Computed values

rhombohedral CaMnO$_3$ [R$\bar{3}$]
functional: r2SCAN+U
u$_{rms}$ of Ca along c at 298 K: 0.082 Å
u$_{rms}$ of Ca perpendicular to c at 298 K: 0.085 Å
u$_{rms}$ of Mn along c at 298 K: 0.062 Å
u$_{rms}$ of Mn perpendicular to c at 298 K: 0.060 Å
u$_{rms}$ of O along c at 298 K: 0.082 Å
u$_{rms}$ of O perpendicular to c at 298 K: 0.084 Å

rhombohedral Rb$_2$LiGaF$_6$ [R$\bar{3}$m]
functional: r2SCAN
u$_{rms}$ of F along c at 298 K: 0.122 Å
u$_{rms}$ of F perpendicular to c at 298 K: 0.119 Å

tetragonal Rb$_2$Ba$_6$Sb$_5$HO [I4/mcm]
functional: r2SCAN+rVV10
u$_{rms}$ of Rb along c at 298 K: 0.141 Å
u$_{rms}$ of Rb perpendicular to c at 298 K: 0.165 Å
u$_{rms}$ of Ba along c at 298 K: 0.132 Å
u$_{rms}$ of Ba perpendicular to c at 298 K: 0.118 Å
u$_{rms}$ of Sb along c at 298 K: 0.136 Å
u$_{rms}$ of Sb perpendicular to c at 298 K: 0.115 Å

HfGeTe4 [Cmc21]
functional: r2SCAN+rVV10
u$_{rms}$(Te) along a at 298 K: 0.102 Å
u$_{rms}$(Te) along b at 298 K: 0.110 Å
u$_{rms}$ of Te along c at 298 K: 0.103 Å

hexagonal Ba$_2$CrNbO$_6$ [P6$_3$/mmc]
functional: r2SCAN+U
u$_{rms}$ of O along c at 298 K: 0.079 Å
u$_{rms}$ of O perpendicular to c at 298 K: 0.080 Å

monoclinic Ba$_2$Cu$_2$ZrS$_5$ [C2/m]
functional: r2SCAN
u$_{rms}$(Zr) along a at 298 K: 0.099 Å
u$_{rms}$(Zr) along b at 298 K: 0.097 Å
u$_{rms}$ of Zr along c at 298 K: 0.092 Å
u$_{rms}$(S) along a at 298 K: 0.094 Å
u$_{rms}$(S) along b at 298 K: 0.091 Å
u$_{rms}$ of S along c at 298 K: 0.093 Å

MgWF6 [R-3]
functional: r2SCAN+U
u$_{rms}$ of Mg along c at 298 K: 0.094 Å
u$_{rms}$ of Mg perpendicular to c at 298 K: 0.109 Å
u$_{rms}$ of W along c at 298 K: 0.083 Å
u$_{rms}$ of W perpendicular to c at 298 K: 0.096 Å
u$_{rms}$ of F along c at 298 K: 0.136 Å
u$_{rms}$ of F perpendicular to c at 298 K: 0.134 Å

YBi2InO6 [P21/c]
functional: r2SCAN
u$_{rms}$(Y) along a at 298 K: 0.074 Å
u$_{rms}$(Y) along b at 298 K: 0.072 Å
u$_{rms}$ of Y along c at 298 K: 0.072 Å
u$_{rms}$(Bi) along a at 298 K: 0.073 Å
u$_{rms}$(Bi) along b at 298 K: 0.075 Å
u$_{rms}$ of Bi along c at 298 K: 0.087 Å

orthorhombic BaNi$_2$P$_4$
functional: r2SCAN
u$_{rms}$(P) along a at 298 K: 0.077 Å
u$_{rms}$(P) along b at 298 K: 0.076 Å
u$_{rms}$ of P along c at 298 K: 0.070 Å

monoclinic Bi$_3$Se$_4$Br [C2/m]
functional: r2SCAN+rVV10
u$_{rms}$(Br) along a at 298 K: 0.152 Å
u$_{rms}$(Br) along b at 298 K: 0.147 Å
u$_{rms}$ of Br along c at 298 K: 0.137 Å

C6H15BrN3NaO3 [P31c]
functional: r2SCAN+rVV10
u$_{rms}$ of N along c at 298 K: 0.163 Å
u$_{rms}$ of N perpendicular to c at 298 K: 0.133 Å
u$_{rms}$ of H along c at 298 K: 0.201 Å
u$_{rms}$ of H perpendicular to c at 298 K: 0.193 Å
u$_{rms}$ of Br along c at 298 K: 0.159 Å
u$_{rms}$ of Br perpendicular to c at 298 K: 0.132 Å

La6SbO12 [R-3]
functional: r2SCAN
u$_{rms}$ of La along c at 298 K: 0.074 Å
u$_{rms}$ of La perpendicular to c at 298 K: 0.079 Å
u$_{rms}$ of Sb along c at 298 K: 0.061 Å
u$_{rms}$ of Sb perpendicular to c at 298 K: 0.063 Å
u$_{rms}$ of O along c at 298 K: 0.091 Å
u$_{rms}$ of O perpendicular to c at 298 K: 0.092 Å

monoclinic CaGa$_4$O$_7$ [C2/c]
functional: r2SCAN
u$_{rms}$(Ca) along a at 298 K: 0.097 Å
u$_{rms}$(Ca) along b at 298 K: 0.089 Å
u$_{rms}$ of Ca along c at 298 K: 0.085 Å
u$_{rms}$(Ga) along a at 298 K: 0.084 Å
u$_{rms}$(Ga) along b at 298 K: 0.078 Å
u$_{rms}$ of Ga along c at 298 K: 0.076 Å

trigonal KCdAu$_3$(CN)$_6$ [P312]
functional: r2SCAN
u$_{rms}$ of C along c at 298 K: 0.141 Å
u$_{rms}$ of C perpendicular to c at 298 K: 0.191 Å
u$_{rms}$ of N along c at 298 K: 0.150 Å
u$_{rms}$ of N perpendicular to c at 298 K: 0.206 Å

orthorhombic PrLuO$_3$ [Pnma]
functional: r2SCAN
u$_{rms}$(Pr) along a at 298 K: 0.068 Å
u$_{rms}$(Pr) along b at 298 K: 0.083 Å
u$_{rms}$ of Pr along c at 298 K: 0.075 Å
u$_{rms}$(Lu) along a at 298 K: 0.062 Å
u$_{rms}$(Lu) along b at 298 K: 0.064 Å
u$_{rms}$ of Lu along c at 298 K: 0.064 Å

triclinic ZnCo(PO$_4$)(OH) [P$\bar{1}$]
functional: r2SCAN+U
u$_{rms}$(O) along a at 298 K: 0.101 Å
u$_{rms}$(O) along b at 298 K: 0.093 Å
u$_{rms}$ of O along c at 298 K: 0.112 Å

monoclinic Sr$_2$Ag(PO$_4$)$_2$ [C2/m]
functional: r2SCAN
u$_{rms}$(Ag) along a at 298 K: 0.086 Å
u$_{rms}$(Ag) along b at 298 K: 0.081 Å
u$_{rms}$ of Ag along c at 298 K: 0.115 Å
u$_{rms}$(Sr) along a at 298 K: 0.091 Å
u$_{rms}$(Sr) along b at 298 K: 0.110 Å
u$_{rms}$ of Sr along c at 298 K: 0.092 Å

rhombohedral BaPtF [R$\bar{3}$m]
functional: r2SCAN
u$_{rms}$ of Ba along c at 298 K: 0.099 Å
u$_{rms}$ of Ba perpendicular to c at 298 K: 0.099 Å
u$_{rms}$ of Pt along c at 298 K: 0.099 Å
u$_{rms}$ of Pt perpendicular to c at 298 K: 0.081 Å
u$_{rms}$ of F along c at 298 K: 0.118 Å
u$_{rms}$ of F perpendicular to c at 298 K: 0.132 Å

tetragonal K$_2$MnV$_2$O$_7$ [P$\bar{4}$2$_1$m]
functional: r2SCAN+U
u$_{rms}$ of K along c at 298 K: 0.141 Å
u$_{rms}$ of K perpendicular to c at 298 K: 0.163 Å
u$_{rms}$ of Mn along c at 298 K: 0.146 Å
u$_{rms}$ of Mn perpendicular to c at 298 K: 0.104 Å
u$_{rms}$ of V along c at 298 K: 0.111 Å
u$_{rms}$ of V perpendicular to c at 298 K: 0.103 Å

CaMg2(PO4)2 [P-3]
functional: r2SCAN
u$_{rms}$ of Ca along c at 298 K: 0.091 Å
u$_{rms}$ of Ca perpendicular to c at 298 K: 0.094 Å
u$_{rms}$ of Mg along c at 298 K: 0.090 Å
u$_{rms}$ of Mg perpendicular to c at 298 K: 0.092 Å
u$_{rms}$ of P along c at 298 K: 0.087 Å
u$_{rms}$ of P perpendicular to c at 298 K: 0.080 Å

orthorhombic BaY$_2$Te$_4$ [Pnma]
functional: r2SCAN+rVV10
u$_{rms}$(Ba) along a at 298 K: 0.117 Å
u$_{rms}$(Ba) along b at 298 K: 0.101 Å
u$_{rms}$ of Ba along c at 298 K: 0.114 Å
u$_{rms}$(Y) along a at 298 K: 0.107 Å
u$_{rms}$(Y) along b at 298 K: 0.098 Å
u$_{rms}$ of Y along c at 298 K: 0.101 Å

tetragonal NdScGe [I4/mmm]
functional: r2SCAN
u$_{rms}$ of Nd along c at 298 K: 0.077 Å
u$_{rms}$ of Nd perpendicular to c at 298 K: 0.085 Å
u$_{rms}$ of Sc along c at 298 K: 0.102 Å
u$_{rms}$ of Sc perpendicular to c at 298 K: 0.089 Å
u$_{rms}$ of Ge along c at 298 K: 0.082 Å
u$_{rms}$ of Ge perpendicular to c at 298 K: 0.084 Å

orthorhombic CuCrHfS$_4$ [Imma]
functional: r2SCAN
u$_{rms}$(Cu) along a at 298 K: 0.103 Å
u$_{rms}$(Cu) along b at 298 K: 0.100 Å
u$_{rms}$ of Cu along c at 298 K: 0.104 Å
u$_{rms}$(Cr) along a at 298 K: 0.079 Å
u$_{rms}$(Cr) along b at 298 K: 0.076 Å
u$_{rms}$ of Cr along c at 298 K: 0.079 Å

rhombohedral AgCrTe$_2$ [R3m]
functional: r2SCAN+rVV10
u$_{rms}$ of Ag along c at 298 K: 0.106 Å
u$_{rms}$ of Ag perpendicular to c at 298 K: 0.200 Å
u$_{rms}$ of Cr along c at 298 K: 0.103 Å
u$_{rms}$ of Cr perpendicular to c at 298 K: 0.096 Å
u$_{rms}$ of Te along c at 298 K: 0.105 Å
u$_{rms}$ of Te perpendicular to c at 298 K: 0.103 Å

Sr2La2O5 [Cmce]
functional: r2SCAN
u$_{rms}$(Sr) along a at 298 K: 0.072 Å
u$_{rms}$(Sr) along b at 298 K: 0.095 Å
u$_{rms}$ of Sr along c at 298 K: 0.097 Å
u$_{rms}$(La) along a at 298 K: 0.081 Å
u$_{rms}$(La) along b at 298 K: 0.069 Å
u$_{rms}$ of La along c at 298 K: 0.067 Å

monoclinic SrMo$_3$O$_6$(PO$_4$)$_2$ [P2$_1$/m]
functional: r2SCAN+U
u$_{rms}$(Sr) along a at 298 K: 0.089 Å
u$_{rms}$(Sr) along b at 298 K: 0.124 Å
u$_{rms}$ of Sr along c at 298 K: 0.086 Å
u$_{rms}$(Mo) along a at 298 K: 0.076 Å
u$_{rms}$(Mo) along b at 298 K: 0.074 Å
u$_{rms}$ of Mo along c at 298 K: 0.071 Å

hexagonal CaZnOS [P6$_3$mc]
functional: r2SCAN
u$_{rms}$ of Ca along c at 298 K: 0.114 Å
u$_{rms}$ of Ca perpendicular to c at 298 K: 0.085 Å
u$_{rms}$ of Zn along c at 298 K: 0.090 Å
u$_{rms}$ of Zn perpendicular to c at 298 K: 0.101 Å
u$_{rms}$ of O along c at 298 K: 0.089 Å
u$_{rms}$ of O perpendicular to c at 298 K: 0.094 Å

hexagonal Tb$_3$FeGaS$_7$ [P6$_3$]
functional: r2SCAN
u$_{rms}$ of S along c at 298 K: 0.090 Å
u$_{rms}$ of S perpendicular to c at 298 K: 0.091 Å

trigonal Cd₂Os(CN)₆ [P-31m]
functional: r2SCAN
u$_{rms}$ of N along c at 298 K: 0.128 Å
u$_{rms}$ of N perpendicular to c at 298 K: 0.131 Å

tetragonal Cu$_2$MnSiTe$_4$ [I$\bar{4}$2m]
functional: r2SCAN+rVV10
u$_{rms}$ of Cu along c at 298 K: 0.137 Å
u$_{rms}$ of Cu perpendicular to c at 298 K: 0.131 Å
u$_{rms}$ of Mn along c at 298 K: 0.137 Å
u$_{rms}$ of Mn perpendicular to c at 298 K: 0.123 Å
u$_{rms}$ of Si along c at 298 K: 0.099 Å
u$_{rms}$ of Si perpendicular to c at 298 K: 0.104 Å

monoclinic PrAl₃(BO₃)₄ [C2/c]
functional: r2SCAN
u$_{rms}$(Pr) along a at 298 K: 0.068 Å
u$_{rms}$(Pr) along b at 298 K: 0.069 Å
u$_{rms}$ of Pr along c at 298 K: 0.074 Å
u$_{rms}$(Al) along a at 298 K: 0.061 Å
u$_{rms}$(Al) along b at 298 K: 0.059 Å
u$_{rms}$ of Al along c at 298 K: 0.061 Å

stannite CuZn$_2$GaS$_4$
functional: r2SCAN
u$_{rms}$ of S along c at 298 K: 0.088 Å
u$_{rms}$ of S perpendicular to c at 298 K: 0.088 Å